DFT results

monoclinic Ge2SiN4 (space group Cc), biaxially strained by -1.5% in the (100) plane by DFT-PBEsol → lattice parameter a 6.792 Å, lattice constant b 9.307 Å, c lattice constant 5.700 Å, theoretical density 5.180 g/cm3, average distance from each atom to its closest neighbor 1.772 Å, shortest Ge–neighbor distance in the first coordination shell 1.813 Å
trigonal SrMg2Bi2 (space group P-3m1) by DFT-PBE → volume per atom 32.7 Å³/atom